First-principles data

[PBEsol] tetragonal Sc4SiSe3 [I4/mmm], ε_[100] = +2%, uniaxial (remark: without LO-TO splitting): maximum zone-center phonon frequency (no LO-TO splitting) = 362 cm^-1
[PET-MAD-S 1.6+D3(BJ) (machine-learned potential)] anatase titania, ε_[100] = +0.75%, uniaxial: energy relative to the unstrained structure = 0.418 meV per atom, uniaxial stress (+ tensile, − compressive) = 1.686 GPa
[N12] rhombohedral ZrNb3C3 [R3m], under 4.5 GPa pressure (remark: doubtful: the average over energy may be far from the value at the Fermi level itself, and can even change the other way): electronic density of states near the Fermi level (within about 0.2 eV) = 0.613 states/eV per atom
[HISS] tetragonal Fe2Co [I4/mmm], under 16 GPa pressure (remark: without LO-TO splitting): maximum zone-center phonon frequency (no LO-TO splitting) = 367 cm^-1
[GFN1-xTB (tight binding)] rhombohedral Al4P2AsSb [R3m], under 2 GPa pressure: volume = 21.7 Å3/atom
[r2SCAN] beta-gallia [C2/m] (remark: without LO-TO splitting): maximum zone-center phonon frequency (no LO-TO splitting) = 762 cm^-1 [lab value: highest zone-centre phonon = 766.7 cm⁻¹ (β, 298 K, Ag(10), highest Raman-active mode)]
[HSE06] tetragonal YPd6Sb [P4/mmm]: computed band gap = 0.00 eV
[r2SCAN] cubic NaBaHgSb [F-43m]: average κL at 300 K = 0.407 W/mK, orientation-averaged phonon thermal conductivity at 300 K for isotopically pure material = 0.407 W/mK
[HSE06] triclinic OsSi4P4 [P1], ε_[010] = -1.5%, uniaxial: computed lowest direct band-gap energy E_dir = 2.589 eV
[optB86b-vdW] ZnRhIn2 [P4/mmm]: electronic density of states near the Fermi level (within about 0.2 eV) = 0.355 states/eV per atom, mean carrier speed at the Fermi energy = 6.724 10⁵ m/s
[rev-vdW-DF2] orthorhombic TaVGa2 [Amm2] (remark: without LO-TO splitting): maximum zone-center phonon frequency (no LO-TO splitting) = 281 cm^-1
[r2SCAN] trigonal Sn2Ge5Si [P3m1], ε_[0001] = -1.5%, uniaxial: energy relative to the unstrained structure = 2.455 meV per atom, uniaxial stress (+ tensile, − compressive) = -1.939 GPa
[HSE06] monoclinic CrWCl2F4 [C2/m] (remark: doubtful: it includes the strain energy of another functional's geometry): E_f = -2.07 eV/atom
[r2SCAN] orthorhombic La2PtCu [Amm2]: lowest optical phonon frequency at Γ (imaginary shown as negative) = 69.64 cm^-1
[r2SCAN] tetragonal Hf2MoNi [P4/mmm] (remark: doubtful: differences from other cells or methods may come from unequal k-meshes, smearings or other settings): lowest optical phonon frequency at Γ (imaginary shown as negative) = 72.86 cm^-1
[PBEsol] tetragonal MgTiZn6 [P4/mmm]: computed band gap = 0.00 eV
[HISS+SOC] tetragonal Cu2InAuSn2 [P-4m2]: electronic density of states near the Fermi level (within about 0.4 eV) = 0.259 states/eV per atom, mixing energy relative to CuInSn and CuAuSn in the P42/mmc structure = -10.50 meV per atom
[LDA] trigonal Ti3S2Se4 [P3m1]: electronic density of states near the Fermi level (within about 0.2 eV) = 0.291 states/eV per atom
[LDA] AuInSb [R-3m] (remark: doubtful: it includes the strain energy of another functional's geometry): E_f = -0.11 eV/atom
[r2SCAN] monoclinic InGa2Al3As4Sb2 [Cm], ε_[100] = -1.5%, uniaxial: lattice parameter a = 15.27 angstrom, b lattice parameter = 4.178 angstrom, lattice constant c = 10.01 angstrom, volumetric mass density = 4.752 g/cm^3, mean nearest-neighbour (NN) spacing = 2.503 angstrom, distance from antimony to the closest atom in its first coordination shell = 2.582 angstrom
[HSE06] rhombohedral ZnSc4P4S [R3m]: computed band gap = 2.12 eV
[r2SCAN] orthorhombic Al5P3As2 [Imm2], under 4 GPa pressure: volume = 20.5 Å3/atom
[HSE06] AgSc2AsSe2 [I-4m2]: computed lowest direct band-gap energy E_dir = 2.424 eV, mh* (harmonic average over directions) = 0.987 mₑ
[PET-OMat-S (machine-learned potential)] CaFe2Si2 [I4/mmm], -1% uniaxial strain along [100]: lowest optical phonon frequency at Γ (imaginary shown as negative) = 188.2 cm^-1